DFT results

Zr-Rh-Ga compound ZrRh₄Ga₃ (space group R3̄m, #166) | PET-MAD-S 1.6 (machine-learned potential) | softest optical mode frequency at q = 0 (negative if unstable): 89.14 cm-1
Co-Pt-Cu compound CoPt₄Cu₃ (space group I4/mmm, #139) | r2SCAN | density of states within about 0.4 eV of the Fermi energy: 0.677 states/eV per atom | G_VRH: 72.72 GPa | VRH Young's modulus: 196.2 GPa | largest local spin magnetic moment μ_spin: 2.369 μ_B | Poisson's ratio ν_H in the Hill approximation: 0.349 | longitudinal sound velocity v_l (polycrystalline): 4.448 km s⁻¹
Au-Ag-Pd-Sn compound Au₂AgPd₇Sn₂ (space group Cm, #8) | PBEsol | formation energy: -0.28 eV per atom
ScBr₂I (space group C2/m, #12) | r2SCAN+D3(BJ) | m_h* (harmonic average over directions): 0.745 mₑ | G_VRH: 8.08 GPa | VRH Young's modulus: 20.66 GPa | Poisson's ratio ν_H in the Hill approximation: 0.279
C₅FeO₅ (space group C2/c, #15), -2.4% biaxial strain in the (100) plane | r2SCAN+rVV10 (remark: doubtful) | m_h* (harmonic average over directions): 5.872 mₑ
W-Co-Al compound W₂CoAl₃ (space group R3̄m, #166), +3% biaxial strain in the (0001) plane | PET-OMAD-S (machine-learned potential) | cell volume per atom: 14.1 Å³/atom
LaV2Si2C (space group P4/mmm) | MACE-MPA-0 (machine-learned potential) | compression modulus: 147 GPa
CaPdGa2Ge (space group I4mm) | optB88-vdW | density of states within about 0.2 eV of the Fermi energy: 0.355 states/eV per atom
zirconium titanium cobalt germanide Zr₃TiCo₄Ge₄ (space group Pm, #6), +0.8% uniaxial strain along [100] | r2SCAN | largest Zr–ligand distance in the first coordination shell: 3.469 Å | mean lateral strain ε_lat: -0.204 %
Nb-Pt compound Nb₆Pt₇ (space group R3̄m, #166) | PET-OMat-S (machine-learned potential) | softest optical mode frequency at q = 0 (negative if unstable): 31.44 cm-1
Mo₄GaGeC₂ (space group P6̄m2, #187) | PET-MAD-S 1.6 (machine-learned potential) | formation energy: -0.13 eV per atom
Sr3Ru2Se7 (space group I4/mmm) | r2SCAN | cell volume per atom: 24.7 Å³/atom